PET-OMat-S (machine-learned potential) gives rhombohedral C2 Hf1 Nb1 (R3m, no. 160) a bulk elastic modulus of 240 GPa.